Bi2NiO6Sn (space group Cm, #8) was studied in PBE (remark: not the ground state), where its ⟨d⟩ from the Ni site to its 3 NNs equals 1.997 angstrom.